- V5InC2 (015) surface (Immm, #71): r²SCAN work function 4.03 eV